First-principles data

At the r2SCAN+rVV10 level, glassy ZnO–SnO2–Al2O3 (69.1 mol% ZnO, 26.2 mol% SnO2, 4.7 mol% Al2O3) (remark: a learned potential made the glass) shows a density ρ of 5.688 g/cm3, a Young modulus of 104 GPa, a ⟨CN_cation⟩ of 4.64, a bond length averaged over all bonds of 1.995 Å and an E_form of -1.78 eV per atom.
At the r2SCAN level, glassy Se90Ge10 (remark: a learned potential made the glass) shows a low-frequency dielectric constant of 7.80.
According to r2SCAN, amorphous La87Al13 oxide (remark: a learned potential made the glass) has a low-frequency dielectric constant of 24.3.
According to r2SCAN with HSE06's shift, glassy Ga18As29S53 (at.%) (remark: a learned potential made the glass) has a refractive index at 1550 nm of 2.609.
At the r2SCAN with HSE06's shift level, glassy SiO2–ZrO2–Al2O3 (63.7 mol% SiO2, 26.4 mol% ZrO2, 9.9 mol% Al2O3) (remark: a learned potential made the glass) shows a computed band gap energy by the Tauc method of 5.82 eV and a refractive index at 633 nm of 1.646.
At the r2SCAN level, melt-quenched amorphous Ni60Ti33Al7 (at.%) (remark: a learned potential made the glass) shows a density ρ of 6.956 g/cm3, a mean coordination number (MCN) of 12.3, a bond length averaged over all bonds of 2.619 Å and an E_form of -0.349 eV per atom.
According to r2SCAN, glassy Hf0.67Zr0.33O0.84N0.77 (remark: a learned potential made the glass) has a low-frequency dielectric constant of 27.2.
At the r2SCAN level, glassy SiO2–BaO (83 mol% SiO2, 17 mol% BaO) (remark: a learned potential made the glass) shows a low-frequency dielectric constant of 5.85.
According to r2SCAN, amorphous Hf80Ta15Zr5 oxide (remark: a learned potential made the glass) has a low-frequency dielectric constant of 19.1.
At the r2SCAN with HSE06's shift level, glassy Ge15Sb30Te55 (at.%) (remark: a learned potential made the glass) shows a refractive index at 1550 nm of 5.066.
At the r2SCAN+rVV10 level, glassy Al2O3–ZrO2–TiO2–SiO2 (20.5 mol% Al2O3, 28.9 mol% ZrO2, 26.5 mol% TiO2, 24.1 mol% SiO2) (remark: a learned potential made the glass) shows a density ρ of 3.699 g/cm3, a Young modulus of 107 GPa, a ⟨CN_cation⟩ of 4.99, a bond length averaged over all bonds of 1.895 Å and an E_form of -3.26 eV per atom.
According to r2SCAN, glassy As34Sb27Se39 (at.%) (remark: a learned potential made the glass) has a low-frequency dielectric constant of 22.5.
According to r2SCAN+rVV10, glassy B64H15N7Si14 (density 2.358 g/cm³) (remark: a learned potential made the glass) has a Young modulus of 229 GPa, a mean coordination number (MCN) of 5.38, a bond length averaged over all bonds of 1.816 Å, an E_form of 0.0607 eV per atom and a pressure (p) of 4.4 GPa.
At the r2SCAN+rVV10 level, glassy ZnO-SnO2 (molar ratio 77:23) (remark: a learned potential made the glass) shows a density ρ of 5.877 g/cm3, a Young modulus of 104 GPa, a ⟨CN_cation⟩ of 4.59, a bond length averaged over all bonds of 2.010 Å and an E_form of -1.62 eV per atom.
At the r2SCAN level, glassy Ge33Te33Se34 (at.%) (remark: a learned potential made the glass) shows a low-frequency dielectric constant of 15.0.
According to r2SCAN, glassy SnO2–ZnO–In2O3–HfO2 (60.3 mol% SnO2, 25.4 mol% ZnO, 5.8 mol% In2O3, 8.5 mol% HfO2) (remark: a learned potential made the glass) has a low-frequency dielectric constant of 14.1.